## bare W(110) surface relative to amorphous SiO2 with 4.1 OH nm⁻², initial uptake of tricarbonyl(trimethylenemethane)ruthenium after the inhibitor aniline (100 Pa; a full layer wherever it stays), P_prec = 10 Pa
transition-state theory on rev-vdW-DF2//r2SCAN+rVV10 (no better than guessing on published processes) results
remark: this method missed its lab check on sticking probabilities; first steps on ideal surfaces, not a film's selectivity; one patch of a glass that a learned potential made; the reference surface relaxed to a lower form; the slab has a lower form; this approach missed its lab check on selectivity; uptake on W(110) may be too high
log10 of the W(110)/SiO2 uptake rate ratio at 150 °C: 8.7